Calculations on a neutral N vacancy (site 5 of 6) in HfTa3N6 [P21/m, monoclinic] (40-atom cell) with r2SCAN meta-GGA yield an average outward displacement of the defect's nearest neighbors of -0.001 Å and a maximum displacement of a host atom from its unrelaxed position of 0.297 Å.
With r2SCAN+D3(BJ), we obtain for a neutral Se vacancy (site 1 of 8) in Zr2SnPtSe8 [P3m1] (36-atom cell) an average outward displacement of the defect's nearest neighbors of 0.316 Å and a maximum displacement of a host atom from its unrelaxed position of 0.344 Å.
With r2SCAN meta-GGA, we obtain for neutral antisite Al on the Ni sublattice (site 2 of 3) in CoPtNi3Al3 [Pm, monoclinic] (24-atom cell) an average outward displacement of the defect's nearest neighbors of 0.028 Å and a maximum displacement of a host atom from its unrelaxed position of 0.274 Å.
With r2SCAN meta-GGA, we obtain for a neutral Cd vacancy (site 3 of 3) in Cd3Zn4Te7 [R3m, rhombohedral] (42-atom cell) an average outward displacement of the defect's nearest neighbors of -0.277 Å and a maximum displacement of a host atom from its unrelaxed position of 0.312 Å.
Calculations on a neutral Au vacancy (11-fold site) in Au4AgCu2 [Pbam, orthorhombic] (28-atom cell) with r2SCAN meta-GGA yield an average outward displacement of the defect's nearest neighbors of -0.192 Å and a maximum displacement of a host atom from its unrelaxed position of 0.807 Å.
With r2SCAN meta-GGA, we obtain for a neutral O vacancy (next to 2 Ru and 1 W) in NbWRu2O8 [Pmmm, orthorhombic] (36-atom cell) an average outward displacement of the defect's nearest neighbors of 0.020 Å and a maximum displacement of a host atom from its unrelaxed position of 0.176 Å.
Calculations on a neutral Pb vacancy (site 5 of 5) in Pb5CdSe3Te3 [Pmm2, orthorhombic] (24-atom cell) with r2SCAN meta-GGA yield an average outward displacement of the defect's nearest neighbors of 0.078 Å and a maximum displacement of a host atom from its unrelaxed position of 0.450 Å.
Calculations on a neutral P vacancy (site 2 of 4) in ordered Ga0.2Al0.8P0.8Sb0.2 [Cm, monoclinic] (30-atom cell) with r2SCAN meta-GGA yield an average outward displacement of the defect's nearest neighbors of -0.179 Å and a maximum displacement of a host atom from its unrelaxed position of 0.335 Å.
Calculations on neutral antisite Co on the In sublattice (next to 1 Co, 4 Hf, 5 In and 2 Zr) in Hf2Zr2Co2In5 [P2/m, monoclinic] (33-atom cell) with r2SCAN meta-GGA (remark: doubtful) yield an average outward displacement of the defect's nearest neighbors of -0.072 Å and a maximum displacement of a host atom from its unrelaxed position of 0.139 Å.
Calculations on a neutral B vacancy in CrCoB [Fmmm, orthorhombic] (36-atom cell) with DFT (PBEsol) yield an average outward displacement of the defect's nearest neighbors of -0.014 Å and a maximum displacement of a host atom from its unrelaxed position of 0.055 Å.
With r2SCAN meta-GGA, we obtain for a neutral Ca vacancy in Ca6LaTe8 [I4/mmm, tetragonal] (30-atom cell) an average outward displacement of the defect's nearest neighbors of 0.023 Å and a maximum displacement of a host atom from its unrelaxed position of 0.051 Å.
Calculations on a neutral B vacancy in Sc2NbB6 [P6/mmm, hexagonal] (27-atom cell) with r2SCAN meta-GGA yield an average outward displacement of the defect's nearest neighbors of 0.131 Å and a maximum displacement of a host atom from its unrelaxed position of 0.182 Å.
With r2SCAN meta-GGA, we obtain for a neutral Cs vacancy in Cs2SnHgBr6 [Fm-3m, cubic] (40-atom cell) an average outward displacement of the defect's nearest neighbors of 0.099 Å and a maximum displacement of a host atom from its unrelaxed position of 0.127 Å.
Calculations on a neutral Ni vacancy (site 2 of 3) in Ir2Co5Ni3 [Cm, monoclinic] (30-atom cell) with r2SCAN meta-GGA yield an average outward displacement of the defect's nearest neighbors of -0.019 Å and a maximum displacement of a host atom from its unrelaxed position of 0.060 Å.
With r2SCAN+D3(BJ), we obtain for a neutral Te vacancy (site 3 of 3) in Hf5Se7Te3 [P3m1] (45-atom cell) an average outward displacement of the defect's nearest neighbors of 0.289 Å and a maximum displacement of a host atom from its unrelaxed position of 0.335 Å.
Calculations on a neutral Sc vacancy in ScHfZr6 [Amm2] (32-atom cell) with r2SCAN meta-GGA yield an average outward displacement of the defect's nearest neighbors of -0.020 Å and a maximum displacement of a host atom from its unrelaxed position of 0.052 Å.